{"compound": "AgCu₅La", "space_group": "Pnma, #62", "method": "r2SCAN", "states at the Fermi level per eV per atom of its element (La 5d)": 0.91, "states at the Fermi level per eV per atom of its element (La 4f)": 0.12, "states at the Fermi level per eV per atom of its element (Cu 3d)": 0.11, "states at the Fermi level per eV per atom of its element (Ag 4d)": 0.037}
{"compound": "Au₂BaIn₂", "space_group": "I4/mmm, #139", "method": "r2SCAN", "states at the Fermi level per eV per atom of its element (Ba 5d)": 0.72, "states at the Fermi level per eV per atom of its element (Au 5d)": 0.13, "states at the Fermi level per eV per atom of its element (In 5s)": 0.058, "states at the Fermi level per eV per atom of its element (In 5p)": 0.75}
{"compound": "B₂CoFe₂", "space_group": "Immm, #71", "method": "r2SCAN", "states at the Fermi level per eV per atom of its element (Fe 3d)": 0.88, "states at the Fermi level per eV per atom of its element (Co 3d)": 1.18, "states at the Fermi level per eV per atom of its element (B 2p)": 0.16}
{"compound": "CrMnRu4", "space_group": "Amm2", "method": "r2SCAN", "states at the Fermi level per eV per atom of its element (Cr 3d)": 0.79, "states at the Fermi level per eV per atom of its element (Mn 3d)": 0.56, "states at the Fermi level per eV per atom of its element (Ru 4d)": 0.83}
{"compound": "AgCu₃", "space_group": "P6₃/mmc, #194", "method": "r2SCAN", "states at the Fermi level per eV per atom of its element (Cu 3d)": 0.096, "states at the Fermi level per eV per atom of its element (Ag 4d)": 0.062}
{"compound": "GeHf₃P₂", "space_group": "Immm, #71", "method": "r2SCAN", "states at the Fermi level per eV per atom of its element (Hf 5d)": 0.51, "states at the Fermi level per eV per atom of its element (Ge 4s)": 0.012, "states at the Fermi level per eV per atom of its element (Ge 4p)": 0.18, "states at the Fermi level per eV per atom of its element (P 3p)": 0.095}
{"compound": "RuPt2Al4", "space_group": "R-3m", "method": "r2SCAN", "states at the Fermi level per eV per atom of its element (Ru 4d)": 0.53, "states at the Fermi level per eV per atom of its element (Pt 5d)": 0.12, "states at the Fermi level per eV per atom of its element (Al 3p)": 0.17}
{"compound": "Li2La2Ge3", "space_group": "Cmcm", "method": "r2SCAN", "states at the Fermi level per eV per atom of its element (La 5d)": 0.27, "states at the Fermi level per eV per atom of its element (La 4f)": 0.052, "states at the Fermi level per eV per atom of its element (Ge 4s)": 0.006, "states at the Fermi level per eV per atom of its element (Ge 4p)": 0.13}
{"compound": "Co₃Ir₂Ni₄", "space_group": "C2/m, #12", "method": "r2SCAN", "states at the Fermi level per eV per atom of its element (Co 3d)": 0.86, "states at the Fermi level per eV per atom of its element (Ni 3d)": 0.63, "states at the Fermi level per eV per atom of its element (Ir 5d)": 0.56}
{"compound": "Au₂Co₄Si₇", "space_group": "C2/m, #12", "method": "r2SCAN", "states at the Fermi level per eV per atom of its element (Co 3d)": 0.72, "states at the Fermi level per eV per atom of its element (Au 5d)": 0.13, "states at the Fermi level per eV per atom of its element (Si 3p)": 0.28}
{"compound": "Ge₂Pd₂U", "space_group": "I4/mmm, #139", "method": "r2SCAN", "states at the Fermi level per eV per atom of its element (U 6d)": 0.55, "states at the Fermi level per eV per atom of its element (U 5f)": 1.14, "states at the Fermi level per eV per atom of its element (Pd 4d)": 0.35, "states at the Fermi level per eV per atom of its element (Ge 4s)": 0.048, "states at the Fermi level per eV per atom of its element (Ge 4p)": 0.32}
{"compound": "B₄MnTaW₂", "space_group": "Pmm2, #25", "method": "r2SCAN", "states at the Fermi level per eV per atom of its element (Ta 5d)": 0.38, "states at the Fermi level per eV per atom of its element (W 5d)": 0.49, "states at the Fermi level per eV per atom of its element (Mn 3d)": 0.58, "states at the Fermi level per eV per atom of its element (B 2p)": 0.069}
{"compound": "Ta2MoS6", "space_group": "Cm", "method": "r2SCAN+rVV10", "states at the Fermi level per eV per atom of its element (Ta 5d)": 0.85, "states at the Fermi level per eV per atom of its element (Mo 4d)": 1.07, "states at the Fermi level per eV per atom of its element (S 3p)": 0.14}
{"compound": "AgAu₃Mg₂", "space_group": "C2/m, #12", "method": "r2SCAN", "states at the Fermi level per eV per atom of its element (Ag 4d)": 0.030, "states at the Fermi level per eV per atom of its element (Au 5d)": 0.049}
{"compound": "Ca₂Cu₂Sr", "space_group": "Cmc2₁, #36", "method": "r2SCAN+rVV10", "states at the Fermi level per eV per atom of its element (Sr 4d)": 0.78, "states at the Fermi level per eV per atom of its element (Ca 3d)": 0.48, "states at the Fermi level per eV per atom of its element (Cu 3d)": 0.055}
{"compound": "HfNTa", "space_group": "P4/nmm, #129", "method": "r2SCAN", "states at the Fermi level per eV per atom of its element (Hf 5d)": 0.44, "states at the Fermi level per eV per atom of its element (Ta 5d)": 0.68, "states at the Fermi level per eV per atom of its element (N 2p)": 0.14}
{"compound": "SrAu2In2", "space_group": "I4/mmm", "method": "r2SCAN", "states at the Fermi level per eV per atom of its element (Sr 4d)": 0.52, "states at the Fermi level per eV per atom of its element (Au 5d)": 0.11, "states at the Fermi level per eV per atom of its element (In 5s)": 0.060, "states at the Fermi level per eV per atom of its element (In 5p)": 0.59}
{"compound": "In₅IrRh₄", "space_group": "P4/mmm, #123", "method": "r2SCAN", "states at the Fermi level per eV per atom of its element (Rh 4d)": 0.42, "states at the Fermi level per eV per atom of its element (Ir 5d)": 0.33, "states at the Fermi level per eV per atom of its element (In 5s)": 0.020, "states at the Fermi level per eV per atom of its element (In 5p)": 0.15}
{"compound": "SrCaCuGe3", "space_group": "Fmmm", "method": "r2SCAN", "states at the Fermi level per eV per atom of its element (Sr 4d)": 0.15, "states at the Fermi level per eV per atom of its element (Ca 3d)": 0.17, "states at the Fermi level per eV per atom of its element (Cu 3d)": 0.042, "states at the Fermi level per eV per atom of its element (Ge 4s)": 0.004, "states at the Fermi level per eV per atom of its element (Ge 4p)": 0.15}
{"compound": "AsPd₂PtSr", "space_group": "P4/nmm, #129", "method": "r2SCAN", "states at the Fermi level per eV per atom of its element (Sr 4d)": 0.14, "states at the Fermi level per eV per atom of its element (Pd 4d)": 0.40, "states at the Fermi level per eV per atom of its element (Pt 5d)": 0.49, "states at the Fermi level per eV per atom of its element (As 4s)": 0.015, "states at the Fermi level per eV per atom of its element (As 4p)": 0.63}
{"compound": "Cu₁₀HfLa", "space_group": "Pmmm, #47", "method": "r2SCAN", "states at the Fermi level per eV per atom of its element (La 5d)": 1.21, "states at the Fermi level per eV per atom of its element (La 4f)": 0.11, "states at the Fermi level per eV per atom of its element (Hf 5d)": 1.77, "states at the Fermi level per eV per atom of its element (Cu 3d)": 0.16}
{"compound": "AlNi₆Sc₁₂", "space_group": "Im3̄, #204", "method": "r2SCAN", "states at the Fermi level per eV per atom of its element (Sc 3d)": 0.93, "states at the Fermi level per eV per atom of its element (Ni 3d)": 0.38, "states at the Fermi level per eV per atom of its element (Al 3p)": 0.37}
{"compound": "In₃Sc₅Zn", "space_group": "P6₃/mcm, #193", "method": "r2SCAN", "states at the Fermi level per eV per atom of its element (Sc 3d)": 1.11, "states at the Fermi level per eV per atom of its element (Zn 3d)": 0.011, "states at the Fermi level per eV per atom of its element (In 5s)": 0.011, "states at the Fermi level per eV per atom of its element (In 5p)": 0.29}
{"compound": "Nb₄Rh", "space_group": "R3̄m, #166", "method": "r2SCAN", "states at the Fermi level per eV per atom of its element (Nb 4d)": 0.71, "states at the Fermi level per eV per atom of its element (Rh 4d)": 0.55}